Formula & Symmetry & Case & Method & Remark & Lowest principal value of the force dipole tensor at defect charge q = 0 (positive when it dilates the crystal) [eV] & P_2 (q = 0), elastic dipole tensor eigenvalue with P_1 ≤ P_2 ≤ P_3 (positive for expansion) [eV] & Maximum eigenvalue of the elastic dipole tensor P_ij for q = 0 (positive = expansive) [eV] \\
\hline
hexagonal La2O3 & P-3m1 & vanadium (V, which isn't a vacancy) on La's site, in its lowest form at each charge & hybrid DFT (HSE06) & the supercell may bias an open shell's anisotropy; not checked against measurements & -7.4 & -7.4 & 0.9 \\
MgO & Fm-3m & Tc on Mg's site, in its lowest form at each charge & DFT (r2SCAN) & the supercell may bias an open shell's anisotropy; not checked against measurements & 2.6 & 2.6 & 4.6 \\